{"formula": "reaction Ru(PhEt)(chd)* → Ru(cyclo[CH2CHCHCHCHCH])(PhEt)* + H* on Ru(0001) precovered with 7.5 O per nm²", "case": "1.59 nm² cell, PhEt: ethylbenzene, chd: 1,3-cyclohexadiene", "xc": "harmonic transition-state theory on optB88-vdW//rev-vdW-DF2", "remark": "the same calculation in rev-vdW-DF2 missed its lab check on clean surfaces' barriers; any barrier to entering the layer is left out; may be too fast, as any rise to the separated fragments isn't counted", "base-10 logarithm of the reaction probability per incident gas molecule at 300 °C, if not blocked by the layer": 0.0}
{"formula": "reaction MoH2Cp2* → MoHCp2* + H* on Mo(110) precovered with 11.4 NH per nm²", "case": "surface cell area 1.75 nm²", "xc": "harmonic transition-state theory on rev-vdW-DF2", "remark": "this method missed its lab check on clean surfaces' barriers; may be too fast, as any rise to the separated fragments isn't counted", "base-10 logarithm of the reaction probability per incident gas molecule at 300 °C, if not blocked by the layer": -12.8}
{"formula": "C₂H₄* → CH₂CH* + H* on Rh(111) already carrying 6.0 × 10¹⁴ CH₃C/cm²", "case": "surface cell area 1.01 nm²", "xc": "harmonic transition-state theory on RPBE//rev-vdW-DF2", "remark": "any barrier to entering the layer is left out", "base-10 logarithm of the reaction probability per incident gas molecule at 300 °C, if not blocked by the layer": -12.1}
{"formula": "reaction AlH2(Me-amd)* → AlH(Me-amd)* + H* on Ir(111)", "case": "Me-amd: N,N'-dimethylacetamidinate", "xc": "harmonic transition-state theory on r2SCAN+rVV10//rev-vdW-DF2", "remark": "the same calculation in rev-vdW-DF2 missed its lab check on barriers", "log10 of the reaction probability per incident gas molecule at 300 °C": 0.0}